Computed values

Formula	Space group	System	Functional	Remark	Result
intermetallic Au₈In(100)	C2/m, no. 12	12.9 Å film	LDA	-	work function 4.98 eV
CdMgSSe	Cm, no. 8	Na_Mg defect (next to 1 S and 3 Se), 1 in 8	DD-r2SCANH	-	calculated widest gap near the Fermi level 2.263 eV; calculated gap between filled and empty levels 0.000 eV; net spin moment of the cell 1 μB; largest spin moment on one atom 0.314 μB
SrAu2Al2	I4/mmm	(100) surface, 8.6 Å film	v2-sregTM	-	work function 3.75 eV
LaRhNiSi2	I-4m2	Cu substituting for Ni, 1 in 5	r2SCAN	-	lattice constant a 4.128 Å; lattice constant c 10.03 Å; mean distance from the doped site to its 4 nearest neighbours 2.435 Å; change in volume per atom 0.341 %
Zn₂CdSTe₂	Imm2, no. 44	-	PBEsol	-	transverse speed of sound in a polycrystal 1.977 km/s; elastic Debye temperature 220.6 K
Ag₂CuAlSe₄ (silver copper aluminum selenide)	I-4, no. 82	Co_Cu defect, 1 in 4	HISS	doubtful	net spin moment of the cell 3.855 μB
intermetallic CaCuAl	Pnma, no. 62	-	WC	doubtful: it includes the strain energy of another functional's geometry	energy of formation -0.28 eV per atom
güggenite (Cu₂MgO₃)	-	C_O defect (5-fold site), 8.33% C	optPBE-vdW	-	density of states within about 0.4 eV of the Fermi level 0.308 states/eV per atom